Computed values

r2SCAN+SOC gives the neutral Na self-interstitial in trigonal Ru<sub>2</sub>Ba<sub>3</sub>NaO<sub>9</sub> (No. 164) (supercell of 30 atoms) a density of states N(E) averaged over approximately E<sub>F</sub> ± 0.4 eV of 0.575 states/eV per atom.
MACE-MPA-0 (machine-learned potential) predicts that tetragonal Au<sub>5</sub>Hf<sub>3</sub> (No. 123) (remark: without LO-TO splitting) has an ω<sub>max</sub>(Γ) of 147 cm-1.
HSE06 predicts that the monoclinic VNaF<sub>4</sub> (001) surface (No. 14) (film thickness 11.0 Å) has an ionization potential (IP) of 6.4 eV.
r2SCAN+D3(BJ)-ATM+SOC predicts that Li substituting for Ga in tetragonal GaZn<sub>3</sub>Ca (No. 107) (1/5 substitution) (remark: doubtful: it includes the strain energy of another functional's geometry) has a ΔE<sub>sub</sub> of 1.0 eV.
PBEsol predicts that a neutral Sc vacancy (3-fold site) in orthorhombic Sc<sub>3</sub>Si (No. 62) (supercell of 32 atoms) has a density of states N(E) averaged over approximately E<sub>F</sub> ± 0.4 eV of 1.291 states/eV per atom.
HSE06 predicts that the orthorhombic Al<sub>2</sub>AgMgSr (010) surface (No. 44) (film thickness 4.5 Å) has a WF of 3.0 eV.
BEEF-vdW predicts that a (110) film of ThAu2In (about 12 Å thick) has a density of states N(E) averaged over approximately E<sub>F</sub> ± 0.2 eV of 0.593 states/eV per atom.
SevenNet-l3i5 (machine-learned potential) gives monoclinic Co<sub>2</sub>Ir (No. 12) an E<sub>f</sub> of 0.0 eV/atom.
HSE06 gives trigonal Sn<sub>2</sub>YLaSb<sub>2</sub>O<sub>12</sub> (No. 157) (remark: doubtful: it includes the strain energy of another functional's geometry) a ΔE<sub>mix</sub> vs. P-31m LaSnSbO<sub>6</sub> and P-31m YSnSbO<sub>6</sub> of -0.379 meV atom⁻¹.
r²SCAN gives the cubic In<sub>2</sub>Zr<sub>6</sub>N (111) surface (No. 225) (film thickness 5.1 Å) a WF of 4.2 eV.
r2SCAN+rVV10 gives a neutral Ir vacancy in hexagonal Ir<sub>3</sub>Cr (No. 194) (24-site supercell, μ_Ir at the Ir-rich limit) (remark: doubtful: it includes the strain energy of another functional's geometry) a formation energy E<sub>f</sub> of 2.5 eV.
HSE06 predicts that a neutral Zr vacancy (site 1 of 3) in Zr8NO3 (C2/m) (36-atom cell) has a density of states N(E) averaged over approximately E<sub>F</sub> ± 0.4 eV of 0.356 states/eV per atom.
PET-OMAD-S (machine-learned potential) predicts that the monoclinic ordered Ga<sub>1.5</sub>Al<sub>0.5</sub>Se<sub>0.5</sub>Te<sub>2.5</sub> (010) surface (No. 8) (film thickness 4.1 Å) has a surface formation energy of 0.3 J/m².
HISS gives the hexagonal AuPt (10-10) surface (No. 194) (film thickness 9.7 Å) (remark: doubtful: it includes the strain energy of another functional's geometry) a surface formation energy of 1.2 J/m².
HSE06 gives cubic Al<sub>2</sub>Ta<sub>3</sub>C (No. 213) (remark: doubtful: it includes the strain energy of another functional's geometry) an E<sub>f</sub> of -0.6 eV/atom.
r2SCAN+SOC predicts that Ba substituting for La in tetragonal Pd<sub>4</sub>LaCa<sub>3</sub> (No. 123) (1/4 substitution) (remark: doubtful) has a density of states N(E) averaged over approximately E<sub>F</sub> ± 0.4 eV of 0.327 states/eV per atom.